First-principles data

Formula; Space group; Method; Result; expt.
Zr8CO3; C2/m; r2SCAN; "colour CIELAB (L*) 75; colour CIELAB (a*) 0.00; colour CIELAB (b*) 5; colour CIELAB (C*) 5"; -
C7H5CuN3O2; Pnma; HSE06; computed least direct gap 3.50 eV; -
BaAu2SnS4; I222; r²SCAN+rVV10; bulk modulus 35 GPa; -
LiSiB; F-43m; r2SCAN; volume 10.4 Å³/atom; -
HfTaCo2Ir2Zn2; P-4m2; r2SCAN; sizes of spin moments (with spin-orbit coupling, Co) 1.35 μB; -
PbGaTeO6; P-31c; r2SCAN; "absorption of a small sphere in water (400 to 700 nm) 12 μm²/μm³; absorption of a small sphere in water (700 to 1350 nm) 9.6 μm²/μm³"; -
BaCuGaP2; C2/m; r2SCAN; "mean Bader charge (Ba) 1.34 e; mean Bader charge (Cu) 0.24 e; mean Bader charge (Ga) 0.77 e; mean Bader charge (P) -1.18 e"; -
CsPdTc2O8; C2/m; r2SCAN; formation energy -1.46 eV/atom; -
LaMg2Sb2; P-3m1; r²SCAN+rVV10; "unscreened plasma energy of free electrons 3.24 eV; least unscreened plasma energy over polarisations 1.02 eV; lowest plasmon 13.27 eV; interband onset 0.34 eV; sunlight absorbed by an opaque piece 63 %; daylight through a 10 nm film 42 %"; -
Ba5In2Ge; I4/mcm; r2SCAN; magnetic moment 0.21 μB/atom; -
Ni2SnSb; Pmmn; r2SCAN; "elastic constant (C44) 80.8 GPa; elastic constant (C55) 45.5 GPa; elastic constant (C66) 81.5 GPa"; -
CsNaTcBr6; P-31c; r²SCAN+rVV10; "mean Bader charge (Cs) 0.88 e; mean Bader charge (Na) 0.87 e; mean Bader charge (Tc) 1.46 e; mean Bader charge (Br) -0.53 e"; -
La4W3N10; I4/mmm; r2SCAN; "interband ε2 (0.5 eV) 7.3; interband ε2 (0.75 eV) 9.8; interband ε2 (1 eV) 9.2; interband ε2 (1.25 eV) 11; interband ε2 (1.5 eV) 11; interband ε2 (2 eV) 7.9"; -
Ba2CaCeGd2Cu2Ti2O14; P4mm; r²SCAN+U; "electrons per atom (filled shells, Gd 5d) 1.2; band centre from the valence band top (filled shells, Gd 5d) -3.28 eV; electrons per atom (filled shells, Gd 4f) 7.1; band centre from the valence band top (filled shells, Gd 4f) -3.35 eV; electrons per atom (filled shells, Cu 3d) 9.2; band centre from the valence band top (filled shells, Cu 3d) -4.07 eV"; -
CaSn2Sb2; Cmcm; r²SCAN+rVV10; states at the Fermi level 0.32 per eV per atom; -
Rb3Tl3CrCl8; C2/m; HSE06; sizes of the largest moments within atomic spheres (Cr) 3.50 μB; -
Ca3Tl5; Cmcm; r2SCAN; "electrons per atom (filled shells, Tl 6s) 1.6; band centre from the Fermi level (filled shells, Tl 6s) -6.41 eV; electrons per atom (filled shells, Tl 6p) 2.3; band centre from the Fermi level (filled shells, Tl 6p) -2.10 eV"; -
NiPd2Pt; C2/m; r2SCAN; "reflectance (450 nm) 64 %; reflectance (550 nm) 69 %; reflectance (633 nm) 71 %; reflectance (650 nm) 72 %"; -
Sc4Zn2GaAl; R-3m; r2SCAN; "shear modulus 52.1 GPa; Young's modulus 129 GPa; Poisson ratio 0.24; density 4.52 g/cm³; hydrostatic bulk modulus 83.5 GPa; universal anisotropy index 2.0"; -
CdClF; R-3m; r²SCAN+rVV10; "mean Bader basin volume (Cd) 14.8 Å³; mean Bader basin volume (Cl) 28.6 Å³; mean Bader basin volume (F) 12.8 Å³"; -
CdTe; Pmmn; r²SCAN+rVV10; formation energy -0.43 eV/atom; CdTe (F-43m): formation enthalpy -23 kcal/mol, or -0.499 eV/atom
Ti2WFe; P4/mmm; r2SCAN; "field gradient Vzz (Fe) -2.11 ×10²¹ V/m²; field gradient's asymmetry (Fe) 0.00"; -
YNbCo4B4; P4/mmm; r2SCAN; resistivity times mean free path along worst axis 12.4 ×10⁻¹⁶ Ω m²; -
SrMgP3O2N5; P21/c; r2SCAN; "mean Bader charge (Sr) 1.67 e; mean Bader charge (Mg) 1.75 e; mean Bader charge (P) 3.69 e; mean Bader charge (O) -1.63 e; mean Bader charge (N) -2.25 e"; -